Computed values

Within RPBE//rev-vdW-DF2, the reaction AlH2(Cp)* → AlH(Cp)* + H* on Al-terminated RuAl(100) (remark: this method puts whole depositions too far uphill) is found to have a ΔE_rxn (species adsorbed separately) of 0.66 eV. Within r2SCAN+rVV10, the etch step *PtCl3 + *Cl → PtCl4(g) (the Pt is an adatom, and takes Cl from the terrace) on Pt(111) with 5.6 Cl per nm² on its terrace (1.07 nm² cell) (remark: not checked against measurements; its electronic state is in doubt; the open-shell product is less sure) is found to have an energy change of reaction through to fully separated products of 4.45 eV, a reaction energy of the product desorption step of 4.32 eV and a product desorption energy, starting from its lowest-energy adsorption mode found of 4.50 eV. The reaction F* + H* → HF(g) (recombinative desorption) at neighbouring atoms of two dimers in one row (Ge-F and Ge-H) on otherwise hydrogen-covered silicon (001)-(2×1) surface (2.36 nm² cell) was studied in HSE06-D3(BJ)//r2SCAN+rVV10 (remark: not checked against measurements; a state with two lone dangling bonds may have a lower, spin-polarized form), where its net reaction energy to the desorbed, separated products equals 1.94 eV, its ΔE(ads. products), pre-desorption reaction energy equals 1.65 eV and its E_des (product) equals 0.29 eV. the reaction SiH3N(C(CH3)(NCH3))(CH3)* → SiH2N(C(CH3)(NCH3))(CH3)* + H* on Ru/Si-terminated CsCl-type RuSi(110) was studied in optB88-vdW//rev-vdW-DF2 (remark: not checked against measurements), where its ΔE_rxn (species adsorbed separately) equals -0.23 eV. The reaction Al-O + H2O → Al-OH + H-O of one molecule with one Al-O bond in Al3O3N (amorphous) (at one 1.84 Å bond picked as typical, with the attacked Al bonded to 3 O and 1 N, and the leaving O to 3 Al at angles of 112° and 141° to the bond) was studied in rev-vdW-DF2 on r2SCAN+rVV10 geometries (remark: the same calculation in r2SCAN+rVV10 missed its lab check on reaction energies; a learned potential made the glass; other bonds change too; the search is unsure in glasses with a metal; the molecule falls apart with no barrier), where its energy of the product minus that of the free molecule plus the empty glass equals 1.00 eV. Within optB88-vdW//rev-vdW-DF2, scission of surface-bound CHCHCHCHCH into surface-bound CHCHCH and C2H2 on the Ni/Si termination of NiSi(111) (remark: not checked against measurements) is found to have a ΔE_rxn (species adsorbed separately) of -0.62 eV. Within optB88-vdW//rev-vdW-DF2, the H-transfer step from adsorbed CH3C(CH2)C(CH2)(CH3)O to the Ru(10-11) surface, CH3C(CH2)C(CH2)(CH3)O* → CH3C(CH2)(O)C(CH2)CH2* + H* (remark: not checked against measurements) is found to have a ΔE_rxn (species adsorbed separately) of -0.37 eV. the dissociation of adsorbed CH2CHCHC into adsorbed CHCHCHC and H on the Co/Si-terminated CoSi(100) surface was studied in optB88-vdW//rev-vdW-DF2 (remark: not checked against measurements), where its ΔE_rxn (species adsorbed separately) equals -0.07 eV. Within rev-vdW-DF2, the reaction SiF3CH3* → CH3* + SiF3* on Si-terminated hexagonal MoSi2(10-11) (remark: not checked against measurements) is found to have a ΔE_rxn (species adsorbed separately) of -0.27 eV. Within r2SCAN+rVV10, the reaction Mo(CO)6 → Mo(CO)5* + CO at a full inhibitor layer of 2,2,6,6-tetramethyl-3,5-heptanedione (enol) (bound by Hthd + OH* → C11H19O2* + H2O; 1.4 per nm²), less one molecule per cell, on OH-terminated amorphous SiO2 (4.1 OH nm⁻²) (1.45 nm² cell) (remark: not checked against measurements; one patch of a glass that a learned potential made; the slab has a lower form) is found to have a ΔE_r for forming the adsorbed products from the non-interacting reactants of 0.01 eV and a reaction energy to the fully separated products, referenced to the separated reactants of 0.28 eV. Within RPBE//rev-vdW-DF2, HCOOH(a) → COOH(a) + H(a) on the Mo(110) surface with a preadsorbed fluorine density of 7.1 atoms/nm² (1.12 nm² cell) (remark: not checked against measurements; the layer rearranges into a higher form than its reference, and a lower one may exist) is found to have a ΔE_rxn (species adsorbed separately) of -0.43 eV. The reaction Si-O + H2 → Si-H + H-O of one molecule with one Si-O bond in organosilicate glass (SiCOH) with one methyl group to each Si (modelled as Si22C22O33H66) (at one 1.64 Å bond picked as typical, with the attacked Si bonded to 2 O and 2 C, and the leaving O to 2 Si at an angle of 149° to the bond) was studied in r2SCAN on r2SCAN+rVV10 geometries (remark: the same calculation in r2SCAN+rVV10 missed its lab check on reaction energies; the glass is a bond-switching model), where its energy of the product minus that of the free molecule plus the empty glass equals 1.26 eV.